Calculated properties

AuFeNi (space group Imm2, #44)
functional: r2SCAN meta-GGA
electric field gradient Vzz at Au: -10.9 ×10²¹ V/m²
EFG asymmetry (Au): 0.69
magnitude of e²qQ/h at the Au site: 144 MHz
highest NQR transition frequency for Au: 77.8 MHz